formula & symmetry & functional & remark & result \\
\hline
Cd3S2Se & P3m1 & GGA-PBEsol & - & wavenumber of the lowest-lying optical phonon at the Brillouin zone centre (negative if imaginary) 34.99 cm⁻¹ \\
Sn4C3Ge & Amm2 & MACE-MPA-0 (machine-learned potential) & without LO-TO splitting & highest Γ-point phonon frequency 502 cm⁻¹ \\